Simulation summary

crystal, space group, method, transverse speed of sound in a polycrystal [km/s], elastic Debye temperature [K]
MgRuIn, Pmmm, HISS, 2.679, 328.4
TiNb₂Co₆Ga₃, Immm, MACE-MPA-0 (machine-learned potential), 2.731, 390.7
ZnHgSnGeP₄, I4̄, PBEsol, 2.712, 319.9
Ga₂AlBN₄, P4̄2m, SOGGA, 5.234, 816.1